DFT results

1. reaction Ir(EtCp)(cod)* → Ir(cod)* + (EtCp)* on Ir(111) precovered with 3.7 CO per nm², 1.61 nm² cell, cod: 1,5-cyclooctadiene: r2SCAN+rVV10//rev-vdW-DF2 (remark: the same calculation in rev-vdW-DF2 missed its lab check on clean surfaces' barriers; the barrier may be too high, as the path starts above the reactants' lowest state; DFT didn't follow the whole path) barrier height from the adsorbed reactant to the transition state 1.22 eV
2. reaction MoCp(CO)2(NO)* → Mo(cyclo[CCHCHCHCH])(CO)2(NO)* + H* on Mo(321) precovered with 6.6 CO per nm², 1.67 nm² cell: rev-vdW-DF2 (remark: this method missed its lab check on clean surfaces' barriers) barrier height from the adsorbed reactant to the transition state 1.78 eV, E_TS relative to the gas-phase reactant -3.22 eV, change in apparent activation energy relative to the clean surface, both measured from the gas phase 1.92 eV